Within r2SCAN+rVV10, CuTlAsCl6 [C2, No. 5] is found to have an E_f of -0.9 eV atom⁻¹.